Ba2Pt6GaAs (R-3m), neutral Ba interstitial, 30-atom cell, from the pure elements by r2SCAN+SOC (remark: doubtful: it includes the strain energy of another functional's geometry) => energy of formation 1.6 eV